Simulation summary

At the r2SCAN+rVV10//rev-vdW-DF2 level, the reaction Al(CH3CH(CH2)CH3)(dmap)* → Al(dmap)* + CH3CH(CH2)CH3* on Al/Cu-terminated η2-CuAl(001) (axes b < c < a) (dmap: 1-dimethylamino-2-propoxide) (remark: the same calculation in rev-vdW-DF2 missed its lab check) shows an activation energy from the adsorbed reactant of 0.87 eV.
At the r2SCAN+rVV10 level, a substrate-free GeO2 film (tetragonal rutile, P42/mnm) with (110) orientation and 4 layers of cations (2×1 supercell, 2 HCl adsorbed on each surface per 36 Å² cell) (remark: not checked against measurements) shows a mean d(cation–Cl) for 1-coordinate Cl at the surface of 2.26 Å, a ⟨q_Bader⟩ for surface Cl coordinated by 1 cation of -0.56 e, a mean surface M–(μ_3-O) bond distance of 1.89 Å, a mean net Bader charge of surface O coordinated to 3 metal atoms of -1.29 e, an average M–OH bond length for surface OH coordinated to 2 cations of 1.92 Å and a mean net Bader charge of OH bridging 2 cations at the surface of -0.62 e.
According to r²SCAN, P replacing Si next to P replacing Si in zircon-type ZrSiO4 (q = 0) has a net atomic charge from Bader analysis for one Zr atom 3.3 Å from the center of the defect of 2.69 e, a net atomic charge from Bader analysis for one O atom 3.6 Å from the center of the defect of -1.43 e, a net atomic charge from Bader analysis for one Zr atom 3.6 Å from the center of the defect of 2.75 e, a net atomic charge from Bader analysis for one Si atom 4.0 Å from the center of the defect of 3.14 e, a net atomic charge from Bader analysis for one O atom 4.1 Å from the center of the defect of -1.49 e and an O Bader charge (mean of 2 atoms, 4.4 Å from defect centre) of -1.46 e.
At the HSE06 on r2SCAN+rVV10 geometries level, the antipolar Pbca phase of ZrO2 with Zn and W substituted on 6.25% and 6.25% of the cation sites, respectively (σ = 0, single SQS configuration, Zr28Zn2W2O64) (remark: not checked against measurements) shows a HOMO offset relative to the polar orthorhombic Pca2_1 phase, with levels aligned at the anions of 0.00 eV and a CBM position referenced to the CBM of the polar Pca21 phase, using anion alignment of -0.08 eV.
According to rev-vdW-DF2, the band of the bend of OH bonded to three La (one mode per cell) at the reacting site after the step O-H* + SiMe3(NMe2) → O-SiMe3* + HNMe2 on La2O3(0001) (hexagonal, hydroxylated, 10.0 OH/nm²) (A_cell = 1.2 nm²) (remark: not checked against measurements; one of several forms of this termination; the product may have lower forms) has an IR intensity per cell with the field normal to the surface of 3.1 km/mol.
According to harmonic transition-state theory on optB88-vdW//rev-vdW-DF2, elimination of one CH3CH(CH2)CH3 ligand from surface-bound Al(CH3CH(CH2)CH3)2(ethylcyclopentadienyl), leaving Al(CH3CH(CH2)CH3)(ethylcyclopentadienyl)* and CH3CH(CH2)CH3* on the Al-terminated (100) face of NiAl (remark: the same calculation in rev-vdW-DF2 missed its lab check on barriers; a bond is so stretched that an adsorbate may be little more than its pieces; an adsorbate's ring lies on the surface, and has nearly left its metal; no saddle was found on the path) has a lg(k_fwd/s⁻¹) at 200 °C of 12.6, a lg(k_fwd/s⁻¹) at 300 °C of 12.8 and a lg(k_fwd/s⁻¹) at 400 °C of 12.9.
At the r²SCAN level, an O atom (bonded to 2 In and 2 Zn; to 2 In and 1 Zn without the defect; 3.79 Å from the defect) at an O vacancy with one H 3.7 Å away (charge -1; as H on metal; the missing O was bonded to 4 Zn; the metals nearest to the vacant site are Zn at 1.3 Å, Zn at 1.7 Å, Zn at 1.7 Å, Zn at 2.8 Å and In at 3.3 Å) in indium zinc oxide (amorphous, 1 In per 3 Zn) (remark: such values missed their lab check; a learned potential made the glass; it may ionize in a larger cell; metals trap two of the electrons, and in HSE06 such forms are almost never as stable as charge +1; includes a lasting rearrangement of the glass) shows a C_Q (e²qQ/h) of ¹⁷O of 3.57 MHz and an EFG asymmetry parameter η of 0.55.
According to r²SCAN, an In atom (with a share of the trapped electrons; neighbours O at 2.08, 2.09, 2.14 and 2.14 Å; H at 1.98 Å; nearest metal Zn at 3.11 Å; 1.98 Å from the defect) at an O vacancy with one H 3.3 Å away (charge -1; as H on metal; the missing O was bonded to 3 In and 1 Zn; the metals nearest to the vacant site are In at 1.7 Å, In at 2.1 Å, In at 2.5 Å, In at 2.7 Å and Zn at 3.7 Å) in amorphous 3:1:2 indium-gallium-zinc oxide (remark: not checked against measurements; a learned potential made the glass; it may ionize in a larger cell; metals trap two of the electrons, and in HSE06 such forms are almost never as stable as charge +1; without the cell's charged background, about 0.2 eV higher per unit of positive charge; with the core hole its sign may differ) has an initial-state contribution to the In 1s binding energy shift from the average over In atoms in the defect-free film of -0.17 eV and an initial-state contribution to the In 1s binding energy shift, referenced to the same atom with no defect present of 0.31 eV.
According to HSE06 on r2SCAN geometries, an O atom (bonded to 3 Ga; 3.65 Å from the defect) at an O vacancy (charge +2; the missing O was bonded to 3 Ga; nearest metals Ga at 2.2 Å, Ga at 2.3 Å, Ga at 2.4 Å, Ga at 2.9 Å and Ga at 3.3 Å) in amorphous Ga-Zn oxide (Ga:Zn = 5:1) (remark: such values missed their lab check; a learned potential made the glass) has a C_Q (e²qQ/h) of ¹⁷O of 6.09 MHz.
At the r²SCAN level, Ag replacing Li in ferroelectric lithium tantalate shows a nearest-neighbor Ag-O distance (charge state +4) of 2.01 Å, a Δr(Ag) from the lattice site, q = +4 of 0.25 Å, a nearest-neighbor Ag-O distance (charge state +3) of 2.04 Å, a Δr(Ag) from the lattice site, q = +3 of 0.18 Å, a nearest-neighbor Ag-O distance (charge state +2) of 2.13 Å and a Δr(Ag) from the lattice site, q = +2 of 0.09 Å.
At the r2SCAN+rVV10 level, a shorted capacitor of wurtzite Al0.67Sc0.33N (0001) on Pt(111) and under Hf-ended HfN(111) (8 cation planes thick, ordered alloy with zigzag chains of the rarer cation, fcc Pt and rock-salt HfN strained to fit the film, abrupt single-domain model, polarized away from the top interface, planes counted from the interface that the polarization points away from) (remark: not checked against measurements) shows a DOS at the Fermi level in cation layer 7 of 0.0094 per eV per cation and a DOS at the Fermi level in cation layer 8 of 0.018 per eV per cation.
According to ωB97M-V/SMD//B3LYP-D4, the second transition state in the aqueous cleavage of the Zr-O bond of ZrF3-OSi(OH)3 (a cluster model of a silicate of Zr) by HF with H3O⁺ (3 further explicit waters, etchant at 1 mol/L, its parts already together, a path on which the metal first binds the new group; at this point: H transfer) has a Wiberg index of the scissile Zr–O bond to the leaving group of 0.73, a net atomic charge of the zirconium centre from intrinsic atomic orbitals of 1.87 e and a net atomic charge of the leaving O from IAO population analysis of -0.95 e.
According to PBE0-D3(BJ)/SMD//B3LYP-D4, the aqueous oxidation of the Si-Si bond of SiH3-SiH3 (a cluster model of silicon) by HO2⁻ (4 further explicit waters, etchant at 1 mol/L, multistep oxidation) (remark: this method missed its lab check) has a complexation free energy at 25 °C (reactant complex minus separated reactants) of 23.2 kJ/mol, a Gibbs energy of activation Δ‡G for TS1 measured from the isolated reactants (formation of the Si-O bond, 25 °C) of 34.3 kJ/mol, a free energy ΔG of the reaction intermediate referenced to infinitely separated reactants (adduct, 25 °C) of 26.2 kJ/mol, a second transition-state free energy at 25 °C for silicon–oxygen bond formation with hydrogen transfer and cleavage of the Si–Si and O–O bonds, referenced to infinitely separated reactants of 51.1 kJ/mol and a Gibbs free energy of the product complex relative to the separated reactants at 25 °C of -482.4 kJ/mol.
According to HSE06 on r2SCAN+rVV10 geometries, a parallel bilayer of CdI2-type ZnCl2 on HfS2 in AbC AbC stacking (sites lettered from the bottom, anions in capitals, strained to a common lattice) (remark: not checked against measurements) has a calculated band gap Eg of 1.9 eV.
At the HSE06 on r2SCAN geometries level, a Zn atom (bonded to 4 O; 2.73 Å from the defect) at an O vacancy (charge 0; the missing O was bonded to 1 In and 3 Zn; nearest metals Zn at 1.7 Å, Zn at 1.8 Å, In at 2.2 Å, Zn at 2.7 Å and In at 3.0 Å) in indium zinc oxide (amorphous, 1 In per 2 Zn) (remark: such values missed their lab check; a learned potential made the glass; it may ionize in a larger cell; includes a lasting rearrangement of the glass) shows an electric quadrupole interaction constant C_Q(⁶⁷Zn) of 20.9 MHz.
According to r2SCAN+rVV10, the Pt(111)/wz-AlN(0001)/Pt(111) heterostructure under short-circuit conditions (8 cation planes thick, fcc Pt strained to fit the film, single domain, with 1/3 O added for each outermost cation at its top interface, polarized away from the top interface) (remark: not checked against measurements; an electrode reconstructed; an interface reacted; an electrode reconstructed in the reference capacitor) has a ΔΦBn (top interface, vs. stoichiometric interface) of -0.16 eV.
According to r2SCAN+rVV10 with HSE06 band edges, Cu replacing In in cubic indium phosphide (space group F-43m) (under the most favourable growth conditions for the dopant, Δμ_Cu = -0.07 eV and Δμ_In = -0.49 eV relative to the elemental phases) (remark: not checked against measurements) has a formation energy (charge -1, Fermi level at VBM) of 2.25 eV, a formation energy (charge -2, Fermi level at VBM) of 3.05 eV and a formation energy ΔEf with the Fermi level at the center of the bandgap of 1.55 eV.
According to r2SCAN + Landauer transport, W substituting for Sc at the Σ5 (310)[001] symmetric tilt grain boundary in L12 Al3Sc (0.95 solute atoms per nm²) (remark: this method missed its lab check on pure metals' clean boundaries; may not be converged) has a ΔγGB (specific resistance change from the clean GB) of 0.090 fΩ m², a specific resistance of 1.88 fΩ m², an average probability of electron reflection of 52.1 % and a G/A (Landauer) of 0.2771 ×10¹⁵ S/m².
According to GGA-PBEsol, diffusion of the pair of substitutional Cl and a vacancy on Si sites along the coincidence interface of tetragonal MoSi2(110) with Si-terminated 3C-SiC(111) (4:9 coincidence cell, rotation angle 0.1°, SiC strained by -2% and -2.3%) (remark: the same calculation in r2SCAN missed its lab check; an idealized interface) has a ΔEm ([-111]) of 2.96 eV, an in-plane migration barrier perpendicular to [-111] of 2.96 eV, a lowest activation energy for migration along the boundary minus that in the bulk of 1.55 eV and a migration barrier in the easiest direction minus the bulk's, plus the segregation energy of -1.18 eV.
According to HSE, interstitial O in MgZn7Se8 (space group F-43m) (an ordered alloy) (remark: a further charge may be stable; a lower state may be missing; this method missed its lab check) has a maximum stable charge state of 0.00 e and a minimum stable charge q_min of -2 e.
According to HSE, Na replacing Zn next to Na replacing Zn in zincite (zinc oxide) (spin-1/2 center with charge -1, near-Cs symmetry) has a sum of Na atomic spin populations of 0.01 electrons, a sum of O atomic spin populations of 0.98 electrons and a sum of Zn atomic spin populations of 0.01 electrons.
According to rev-vdW-DF2, the cleavage of adsorbed (CH3)3CNH2 to adsorbed (CH3)3CNH plus adsorbed H on Mo(110) precovered to 1.1 PhMe per nm² (lateral cell area: 1.75 nm²) (remark: this method missed its lab check on clean surfaces' barriers) has an activation energy from the adsorbed reactant of 0.63 eV.
According to optB88-vdW//rev-vdW-DF2, the reaction H2* + Cl* → HCl* + H* on Al/Rh-terminated RhAl(110) precovered with 6.9 Cl per nm² (1.01 nm² cell) (remark: the same calculation in rev-vdW-DF2 missed its lab check on clean surfaces' barriers; an adsorbed state may be short-lived) has a reverse activation barrier from the separately adsorbed products of 0.45 eV.
According to HSE, In on Si's site next to interstitial Cr in diamond cubic Si (space group Fd-3m) (charge +1, spin 2, about Cs symmetry, nucleus: In with 4 Si at 2.45 to 2.68 Å and 1 Cr at 2.61 Å, part of the defect, 2.61 Å from the atom with the most spin) has a net unpaired spin inside the atomic Voronoi polyhedron of -0.039 electrons, a spin-up minus spin-down s occupation in the atom's PAW sphere of -0.005 electrons, a PAW-sphere p spin population of the atom of -0.064 electrons and a d-orbital spin population in the atom's PAW sphere of 0.004 electrons.
At the r2SCAN-D4/SMD//B3LYP-D4 with no outer waters level, the aqueous conversion of [Mo(C2O4)(OH)2(H2O)2] (distorted octahedral, triplet, ligand bound by 2 carboxyl O) to [MoO(C2O4)(H2O)2] (square pyramidal, singlet, ligand bound by 2 carboxyl O) (balanced by liquid water; ligand, in any protonation state: oxalate) (remark: not checked against measurements) shows a ΔG° at 25 °C of 38.1 kJ/mol.
At the r²SCAN level, Au on Ta's site in TaN (space group P-62m) (the lowest of the inequivalent sites) (remark: not checked against measurements; may not be converged with the cell's size) shows an Au impurity formation energy, referenced to bulk Au and bulk Ta of 5.30 eV.
According to LAK on r2SCAN geometries, an O atom (bonded to 1 In and 2 Ga; 3.57 Å from the defect) at interstitial H (charge -1; as H on metal; nearest metals Ga at 1.7 Å, In at 1.9 Å, Ga at 3.0 Å, Ga at 3.3 Å and In at 3.3 Å) in indium gallium oxide (amorphous, 1 In per 2 Ga) (remark: such values missed their lab check; a learned potential made the glass; usually not the lowest form at this charge) has a C_Q (e²qQ/h) of ¹⁷O of 4.67 MHz.
At the PBEsol ΔSCF on r2SCAN geometries level, N replacing O next to Ge replacing Y in cubic yttrium oxide (space group Ia-3) (charge 0, on the Y site with 6 O at 2.25 to 2.33 Å, atom: N with 1 Ge at 1.83 Å and 3 Y at 2.39 to 2.45 Å, part of the defect) (remark: such values missed their lab check) shows a N 1s core-level binding energy shift relative to substitutional N on the O site in charge state -1 of 1.43 eV.
At the RPBE on r2SCAN+rVV10 geometries level, a ferroelectric o-phase (Pca21) HfO2 (001) layer between two grounded Mo (110) contacts (8 cation planes thick, bcc Mo strained to fit the film, abrupt single-domain model, polarization counted from cubic fluorite, with 1/2 O removed and 1/2 N added for each outermost cation at its top interface, polarized away from the top interface) (remark: the same calculation in HSE06 missed its lab check) shows a Φn (P pointing away from the interface) of 1.94 eV, an electron barrier height for polarization directed toward the interface of 2.21 eV, a hole Schottky barrier height with polarization pointing away from the interface of 2.63 eV and a hole barrier Φh at the interface with positive bound polarization charge of 2.37 eV.
According to harmonic transition-state theory on rev-vdW-DF2, the WSi2(112) surface reaction WOF4* → WOF3* + F* (tetragonal structure, Si-terminated slab, 14.5 at./nm² of preadsorbed Si) (lateral cell area: 1.24 nm²) (remark: this method missed its lab check on clean surfaces' barriers; an adsorbed state may be short-lived; the search may have missed a lower arrangement of the layer; may be too fast, as any rise to the separated fragments isn't counted) has a lg(k_fwd/s⁻¹) at 200 °C of 8.8, a lg(k_fwd/s⁻¹) at 300 °C of 9.5 and a lg(k_fwd/s⁻¹) at 400 °C of 9.9.
At the HSE level, Ag replacing Si in β-silicon nitride (space group P6_3/m) (charge -1, spin 1, about Cs symmetry, nucleus: N with 2 Si at 1.67 to 1.68 Å and 1 Ag at 2.08 Å, 2.08 Å from the atom with the most spin) (remark: the sign means little, as η is near 1) shows a ¹⁴N quadrupole coupling constant e²qQ/h of -3.68 MHz and an EFG asymmetry parameter η of 0.94.
At the r2SCAN+rVV10 level, the band of the rock of CH3 bonded to Mo (mixed with the Mo-C stretch of CH3 bonded to Mo; the lower in wavenumber of 2 such; one mode per cell) at the reacting site after the step O-MoCl4* + AlMe3 → O-MoMeCl3* + AlMe2Cl (earlier: MoCl5 binds at O-H and loses Cl as HCl) on α-cristobalite SiO2(101) with 4.9 single silanols per nm² (1.6 nm² cell) (remark: not checked against measurements; the product may have lower forms) shows an IR intensity per cell with the field normal to the surface of 4.4 km/mol.